First-principles data

When substitutional Se on the As site (SeAs) (site 2 of 2) in InGa2P2As (P3m1) (1/6 substitution) is calculated with DFT (r2SCAN) (remark: doubtful), the substitution energy E_sub is 0.61 eV.
When substitutional S on the Se site (SSe) (site 5 of 8) in TaSn2PtSe8 (P3m1) (1/32 substitution) is calculated with vdW-DF-cx (remark: doubtful: it includes the strain energy of another functional's geometry), the substitution energy E_sub is -0.16 eV.
We ran DFT (PBEsol) on substitutional Nb on the Ge site (NbGe) (site 2 of 2) in α-germanium(IV) nitride (1/12 substitution) and found that its substitution energy E_sub is 0.04 eV.
When Sb substituting for P in BaIrP (P213) (1 in 16) is calculated with DFT-LDA (remark: doubtful: it includes the strain energy of another functional's geometry), the substitution energy E_sub is 1.41 eV.
We ran DFT-LDA on substitutional Ge on the Si site (GeSi) in Ga2SiTe (I-42d) (1/8 substitution) (remark: doubtful: it includes the strain energy of another functional's geometry) and found that its substitution energy E_sub is -0.21 eV.
We ran DFT (r2SCAN) on substitutional Cd on the Sn site (CdSn) in Zr3Nb2Sn3 (P63/mcm) (1/12 substitution) and found that its substitution energy E_sub is 1.32 eV.
We ran DFT (r2SCAN) on Ru substituting for Rh in Sr3InRhO6 (R-3c) (1 in 4) (remark: doubtful: the run may have ended in a false, metastable or unconverged electronic or spin state) and found that its substitution energy E_sub is 0.52 eV.
We ran r²SCAN+D3(BJ)-ATM on substitutional Bi on the Zr site (BiZr) in m-zirconium oxide (1/16 substitution) and found that its substitution energy E_sub is 8.87 eV.
We ran WC on N substituting for O (site 2 of 3) in BaSrRhO3 (C2/m) (1 in 18) (remark: doubtful: it includes the strain energy of another functional's geometry) and found that its substitution energy E_sub is 3.92 eV.
We ran DFT (r2SCAN) on Ga substituting for Ti in Ti3Sn (Pm-3m) (1 in 24) and found that its substitution energy E_sub is -0.34 eV.
We ran DFT-LDA on Zr substituting for U (next to 2 Fe and 12 Si) in U3Fe2Si7 (P2/m) (1 in 6) (remark: doubtful: it includes the strain energy of another functional's geometry) and found that its substitution energy E_sub is -0.67 eV.
When substitutional F on the O site (FO) (site 2 of 4) in Ti3SnO8 (P2) (1/32 substitution) is calculated with hybrid DFT (HSE06), the substitution energy E_sub is 0.13 eV.